PBE run on Ti₂La₃N₃O₄ in No. 71 finished: formation enthalpy = -2.51 eV atom⁻¹
PBEsol run on Cd₂Mg₂SSeTe₂ in No. 25 (remark: doubtful: it includes the strain energy of another functional's geometry) finished: formation enthalpy = -0.75 eV atom⁻¹
PBE+D3(BJ) run on WZrSe₂Te₂ in No. 156 finished: formation enthalpy = -0.59 eV atom⁻¹
PBEsol run on AlSc₅N₆ in No. 12 (remark: doubtful: it includes the strain energy of another functional's geometry) finished: formation enthalpy = -1.92 eV atom⁻¹
optB86b-vdW run on GeZn₂O₃ in No. 156 (remark: doubtful: it includes the strain energy of another functional's geometry) finished: formation enthalpy = -1.31 eV atom⁻¹
SevenNet-l3i5 (machine-learned potential) run on AlAuCaLi in No. 216 finished: formation enthalpy = -0.44 eV atom⁻¹
PBE run on IrCoPt₂Si₄ in No. 6 finished: formation enthalpy = -0.66 eV atom⁻¹
MACE-MPA-0 (machine-learned potential) run on Cr₃HfN₄ in No. 221 (remark: not the ground state) finished: formation enthalpy = -0.75 eV atom⁻¹
PBE+D3(BJ) run on SbGaSeTe₂ in No. 160 finished: formation enthalpy = -0.21 eV atom⁻¹
PBEsol run on Al₂Hf₅C₃ in No. 166 (remark: doubtful: it includes the strain energy of another functional's geometry) finished: formation enthalpy = -0.84 eV atom⁻¹
PBEsol run on Ge₄SSe₂Te in No. 6 (remark: doubtful: it includes the strain energy of another functional's geometry) finished: formation enthalpy = -0.19 eV atom⁻¹
LDA run on Ti₂TaSe₆ in No. 12 (remark: doubtful: it includes the strain energy of another functional's geometry) finished: formation enthalpy = -1.02 eV atom⁻¹
r2SCAN run on Mn6InGaC2 in P4/mmm (remark: doubtful: it includes the strain energy of another functional's geometry) finished: formation enthalpy = -0.10 eV atom⁻¹
vdW-DF-C09 run on NiAu₂Fe in No. 123 (remark: not the ground state; doubtful: it includes the strain energy of another functional's geometry) finished: formation enthalpy = 0.20 eV atom⁻¹
TPSS run on Zr₂PbCaO₆ in No. 25 (remark: doubtful: it includes the strain energy of another functional's geometry) finished: formation enthalpy = -2.89 eV atom⁻¹
PBE run on Mg3Cd5Te8 in Amm2, Amm2 order with 54% unlike pairs finished: formation enthalpy = -0.61 eV atom⁻¹
LDA run on Li₂Na₂TeSe in No. 160 finished: formation enthalpy = -1.07 eV atom⁻¹
LAK run on Pb2ZrTiO6 in Pmm2 (remark: doubtful: it includes the strain energy of another functional's geometry) finished: formation enthalpy = -2.76 eV atom⁻¹
rSCAN run on PbBa in No. 63 (remark: doubtful: it includes the strain energy of another functional's geometry) finished: formation enthalpy = -0.77 eV atom⁻¹ [experiment: formation enthalpy = -150 kJ/mol]
r2SCAN run on AuRbTe₂ in No. 194 finished: formation enthalpy = -0.32 eV atom⁻¹
rev-vdW-DF2 run on CrWS₂Se₂ in No. 156 finished: formation enthalpy = -0.69 eV atom⁻¹
PBE run on Pt₃CoFe₃ in No. 8 (remark: doubtful: it includes the strain energy of another functional's geometry) finished: formation enthalpy = -0.10 eV atom⁻¹
r2SCAN+D3(BJ) run on Zn₆SSe₅ in No. 146 finished: formation enthalpy = -0.85 eV atom⁻¹
PBE+D3 run on Ca₃Ag₃P₂Bi in No. 174 (remark: doubtful: it includes the strain energy of another functional's geometry) finished: formation enthalpy = -0.76 eV atom⁻¹
PBEsol run on Nb₂KCsO₆ in No. 123 finished: formation enthalpy = -2.52 eV atom⁻¹
PBE run on BiNb₂TaO₁₀ in No. 38 finished: formation enthalpy = -2.12 eV atom⁻¹
PET-OMat-S (machine-learned potential) run on Pt₃FeB₄ in No. 6 finished: formation enthalpy = 0.00 eV atom⁻¹
PET-OMat-S (machine-learned potential) run on W₃TiSi₈ in No. 71 finished: formation enthalpy = -0.36 eV atom⁻¹
PBEsol run on ordered Si₀.₅Sn₀.₅ in No. 164 finished: formation enthalpy = 0.22 eV atom⁻¹
PBE run on ordered Ga₀.₅Al₀.₅As in No. 156, P3m1 ordering, 33% unlike pairs finished: formation enthalpy = -0.41 eV atom⁻¹
SevenNet-0 (machine-learned potential) run on Hg₂SbI in No. 156 finished: formation enthalpy = -0.09 eV atom⁻¹
PBE run on AgAuO2 in P-3m1 (remark: doubtful: it includes the strain energy of another functional's geometry) finished: formation enthalpy = 0.24 eV atom⁻¹